Calculated properties

1. tetragonal Mg5PdIn (P4/mmm): BLYP ΔHf -0.35 eV/atom
2. AlP (P42/mnm): RPA@r2SCAN energy difference ΔE with respect to the zincblende phase 82.50 meV atom⁻¹
3. tetragonal V2IrCu (P4/mmm): LDA average volume per atom 12.7 A^3/atom
4. sudovikovite (PtSe2): r2SCAN+rVV10 minimum optical phonon frequency ω_min at the Γ point (imaginary modes negative) 176.6 cm^-1